Simulation summary

- CdAl7 [P2/m]: DFT (PBEsol) electronic density of states near the Fermi level (within about 0.4 eV) 0.412 states/eV per atom
- IrPt [Pmmn], Au substituting for Pt, 1 in 16: DFT (PBEsol) electronic density of states near the Fermi level (within about 0.4 eV) 1.162 states/eV per atom
- CoNiSi4 [R-3m], neutral Si antisite on the Ni site, 24-atom cell: RPBE electronic density of states near the Fermi level (within about 0.4 eV) 0.265 states/eV per atom
- CrSi2-type tantalum digermanide: DFT (PBEsol) electronic density of states near the Fermi level (within about 0.4 eV) 0.321 states/eV per atom
- RhPtCo3Al10 [Pm]: DFT (PBE) electronic density of states near the Fermi level (within about 0.4 eV) 0.420 states/eV per atom
- NbW2MoS8 [Cm], P substituting for S (site 6 of 8), 6.25% P: DFT (PBE) electronic density of states near the Fermi level (within about 0.4 eV) 0.329 states/eV per atom
- Zr4CN3 [P2/m]: revTPSS electronic density of states near the Fermi level (within about 0.4 eV) 0.280 states/eV per atom
- NbMoSSe3 [P3m1]: GFN1-xTB (tight binding) electronic density of states near the Fermi level (within about 0.4 eV) 0.531 states/eV per atom
- TiNbRu4Al2 [R-3m], neutral Nb antisite on the Ti site, 32-atom cell: r2SCAN meta-GGA (remark: doubtful) electronic density of states near the Fermi level (within about 0.4 eV) 0.359 states/eV per atom
- PdNi [R-3m], Cd substituting for Pd, 25% Cd: DFT-LDA electronic density of states near the Fermi level (within about 0.4 eV) 1.433 states/eV per atom, spin polarization around the Fermi energy -49.15 %, net spin magnetisation per cell 3.087 Bohr magnetons, largest local magnetic moment (spin contribution) 0.756 Bohr magnetons
- In3P2As [P-3m1], C incorporated on the P sublattice, 1 in 8: r2SCAN meta-GGA electronic density of states near the Fermi level (within about 0.4 eV) 0.445 states/eV per atom
- Bi2Pd [I4/mmm], neutral Bi-site vacancy, under -1.2% of biaxial strain in the (001) plane, 27-atom cell: r²SCAN+SOC electronic density of states near the Fermi level (within about 0.4 eV) 0.329 states/eV per atom
- Zr4Al2CN [P-3m1], neutral Al self-interstitial, 32-atom cell: DFT-LDA electronic density of states near the Fermi level (within about 0.4 eV) 0.366 states/eV per atom
- ScTiH4 [R-3m], Nb substituting for Ti, 1 in 4: DFT (PBE) electronic density of states near the Fermi level (within about 0.4 eV) 0.335 states/eV per atom
- Ru3Pt5 [C2/m], neutral Ru vacancy (next to 5 Pt and 7 Ru), 24-atom cell: optB88-vdW electronic density of states near the Fermi level (within about 0.4 eV) 1.129 states/eV per atom
- Ti2CN [Pmmn], Pb substituting for Ti (next to 2 C and 4 N), 6.25% Pb: DFT (PBE) electronic density of states near the Fermi level (within about 0.4 eV) 0.318 states/eV per atom
- Nb2CSn MAX phase [P63/mmc]: DFT (PBEsol) electronic density of states near the Fermi level (within about 0.4 eV) 0.475 states/eV per atom
- ordered TaW0.5Mo0.5C2 [C2]: DFT (PBEsol) electronic density of states near the Fermi level (within about 0.4 eV) 0.529 states/eV per atom
- Co3Ni3Sn4Te2S2 [Cm]: r2SCAN meta-GGA electronic density of states near the Fermi level (within about 0.4 eV) 0.633 states/eV per atom
- Mo2CuAl5 [P4/mmm], neutral Cu-site vacancy, 32-atom cell: DFT (PBEsol) electronic density of states near the Fermi level (within about 0.4 eV) 0.230 states/eV per atom
- ordered Hf0.5Ti0.5N [P4/mmm], neutral Hf-site vacancy, 32-atom cell: DFT (PBEsol) electronic density of states near the Fermi level (within about 0.4 eV) 0.370 states/eV per atom
- SrCd [Pm-3m], neutral N interstitial, 32-atom cell: PBE+D3(BJ) electronic density of states near the Fermi level (within about 0.4 eV) 0.701 states/eV per atom
- barium silicide [P6/mmm]: r2SCAN meta-GGA electronic density of states near the Fermi level (within about 0.4 eV) 0.490 states/eV per atom
- ordered Si2.5Ge1.5C [R3m], neutral C-site vacancy (site 2 of 2), 30-atom cell: GFN1-xTB (tight binding) electronic density of states near the Fermi level (within about 0.4 eV) 0.171 states/eV per atom